formula & space group & case & functional & remark & vacuum work function [eV] \\
\hline
Ga$_{3}$FeLa$_{3}$Ge$_{2}$(10$\bar{1}$0) surface & P$\bar{6}$2m & d$_{slab}$ = 6.2 Å & N12 & - & 2.89 \\
AlGa$_{2}$Ni$_{2}$(11$\bar{2}$0) surface & P$\bar{3}$m1 & d$_{slab}$ = 8.0 Å & TASK & - & 4.60 \\
CoFe$_{7}$(100) surface & I4/mmm & d$_{slab}$ = 4.0 Å & DFT-HSE06 & doubtful: the run may have ended in a false, metastable or unconverged electronic or spin state & 4.75 \\
Ga$_{4}$Co$_{5}$Mn(110) surface & P4/mmm & d$_{slab}$ = 4.0 Å & DFT-HSE06 & doubtful & 4.36 \\
ZrCl & P$\bar{3}$m1 & 2D sheet, thickness of 2 layers & DFT (LDA) & - & 4.71 \\
RhHf$_{5}$Sb$_{2}$(101) surface & I4/mcm & d$_{slab}$ = 12.2 Å & GAM & - & 3.60 \\
CuHf$_{2}$Ge$_{2}$(001) surface & C2/m & d$_{slab}$ = 8.6 Å & r2SCAN+SOC & - & 3.91 \\
AlRuCrHf(110) surface & F$\bar{4}$3m & d$_{slab}$ = 19.8 Å & AM05 & - & 4.05 \\